Calculated properties

Task: estimate the r²SCAN-D4//ωB97X-D3(BJ) result for the gas-phase protolysis NbCp(CO)4 + CH3OH → Nb(CH3O)(CO)4 + CpH (remark: the same calculation in ωB97M-V missed its lab check on activation energies; the saddle lies below the separated products).
Answer: activation enthalpy at 298 K (from separated reactants, singlet path) 90.4 kJ/mol

Q: What does CCSD(T)//PBE0-D3(BJ) give for the gas-phase reaction CF2C(OH)CHC(CF3)OH → CF2CCHC(CF3)O + H2O (remark: the same calculation in ωB97M-V missed its lab check on main-group barriers)?
A: The activation enthalpy at 298 K (one step) is 191.3 kJ/mol.

Task: estimate the ωB97M-V//ωB97X-D3(BJ) result for the gas-phase reaction MoH2Cp2 + SiCl(OSiH3)3 → MoHCp2Cl + SiH(OSiH3)3 (second reactant: a molecular model of a chloride; surface modeled: silica) (remark: not checked against measurements).
Answer: activation enthalpy at 298 K (from separated reactants, singlet path) 139.7 kJ/mol

Task: estimate the PW6B95-D3(BJ)//ωB97X-D3(BJ) result for the gas-phase protolysis In(CH3O)2(CH3) + CH3OH → In(CH3O)3 + CH4 (remark: the same calculation in ωB97M-V missed its lab check on activation energies).
Answer: activation enthalpy at 298 K (from separated reactants, singlet path) 78.5 kJ/mol